Simulation summary

Q: What does HSE12 give for the (1 0 0) surface of Sr2Ca2Bi2S (#139) (10.3 Å film)?
A: The ionization energy is 3.52 eV.

Task: estimate the r²SCAN result for the (1 1 0) surface of NaSrAs (#216) (7.6 Å film).
Answer: ionization energy 3.66 eV